DFT results

We ran LDA on rescaled PBEsol geometries on the step along [1-10] on the (110) surface of Rh (space group Fm-3m) (unreconstructed, one layer high, from the vicinal (5 5 -1) surface with terraces 9.4 Å wide) (remark: rough, as it depends on the slab's thickness; such dipoles came out smaller than the few measured ones) and found that its step dipole moment per period (positive if it lowers the work function) is -0.053 D.

When the type-B close-packed step edge with a triangular microfacet on the Ti-terminated (111) face of TiN (space group Fm-3m) (unreconstructed single-layer step, (221) vicinal, 8.6 Å terraces, lowest-energy PBEsol edge termination at midway chemical potentials, least-coordinated atom Ti with 3 neighbours, 0.67 excess N atoms per period relative to bulk and terraces) is calculated with r2SCAN+rVV10 on rescaled PBEsol geometries (remark: run without spin, though a magnetic state lies lower; such dipoles came out smaller than the few measured ones), the step dipole moment per period (positive if it lowers the work function) is 0.442 D.

When the step running along the [011] direction on the (100) facet of Pt (space group Fm-3m) (obtained from the unreconstructed stepped (5 -1 1) surface with single-layer steps and 6.9 Å terraces) is calculated with LDA on rescaled PBEsol geometries (remark: such dipoles came out smaller than the few measured ones), the step dipole moment per period (positive if it lowers the work function) is 0.052 D.